When the reaction O-H* + Ru(tmm)(CO)3 → O-Ru(CO)3(tmm·H)* (Ru(tmm)(CO)3 = tricarbonyl(trimethylenemethane)ruthenium) at a full inhibitor layer of (3-aminopropyl)triethoxysilane (bound by APTES + H* → SiC7H18NO2* + C2H6O; 1.4 per nm²), less one molecule per cell, on amorphous SiO2 with 4.1 OH per nm² (1.45 nm² cell, gas at 10 Pa) is calculated with transition-state theory on HSE06-D3(BJ)//r2SCAN+rVV10 (remark: not checked against measurements; from a constrained structure, not a true saddle; one patch of a glass that a learned potential made; the product can fall back, so it assumes a further step that takes 1 s; the slab has a lower form; with estimated vibrations), the common logarithm of the net per-site reaction rate in s⁻¹ at 150 °C, competition from other reactions ignored is -10.1, the common logarithm of the net per-site reaction rate in s⁻¹ at 250 °C, competition from other reactions ignored is -8.6 and the common logarithm of the net per-site reaction rate in s⁻¹ at 350 °C, competition from other reactions ignored is -8.8.
When the reaction Ru(tmm)(CO)3 → C7H5O3Ru* + H* (by C-H scission; Ru(tmm)(CO)3 = tricarbonyl(trimethylenemethane)ruthenium) at a full inhibitor layer of methanesulfonic acid (bound by MeSO3H → CH3SO3* + ½ H2; 5.7 per nm²) on clean ruthenium (0001) surface (in-plane cell area 1.57 nm², pressure of the gas 10 Pa) is calculated with transition-state theory on optB88-vdW//r2SCAN+rVV10 (remark: not checked against measurements; a higher saddle may lie on the way; an inhibitor lifts off the surface, over an unknown barrier; assumes that the H is carried off; includes a rearrangement of the surface; the inhibitors move aside, over an unknown barrier; with estimated vibrations), the common logarithm of the net per-site reaction rate in s⁻¹ at 150 °C, competition from other reactions ignored is -26.2, the common logarithm of the net per-site reaction rate in s⁻¹ at 250 °C, competition from other reactions ignored is -21.5 and the common logarithm of the net per-site reaction rate in s⁻¹ at 350 °C, competition from other reactions ignored is -18.2.
When the reaction [C7H5O2]* + HfCl4 → Cl* + [C7H5O2]HfCl3 at a full inhibitor layer of benzoic acid (bound by PhCOOH + NH2* → C7H5O2* + NH3; 4.3 per nm²), less one molecule per cell, on NH<sub>2</sub>/NH-terminated amorphous Si<sub>3</sub>N<sub>4</sub> (4.3 NH<sub>2</sub>/nm², 4.3 NH/nm²) (in-plane cell area 1.16 nm², pressure of the gas 10 Pa) is calculated with transition-state theory on ωB97M-V//r2SCAN+rVV10 (remark: not checked against measurements; its edge-sharing tetrahedra may be unusually reactive; one patch of a glass that a learned potential made; the slab has a lower form; with estimated vibrations), the common logarithm of the net per-site reaction rate in s⁻¹ at 150 °C, competition from other reactions ignored is -14.1, the common logarithm of the net per-site reaction rate in s⁻¹ at 250 °C, competition from other reactions ignored is -11.7 and the common logarithm of the net per-site reaction rate in s⁻¹ at 350 °C, competition from other reactions ignored is -10.1.